DFT results

- Mg2SnTe4 [I-42m]: HSE06 hybrid DFT bulk modulus K 20 GPa
- triclinic HgAg₂GeSe₂Te₂ [P1, No. 1], P1-ordered, unlike-pair fraction 50%: PET-OMat-S (machine-learned potential) bulk modulus K 28 GPa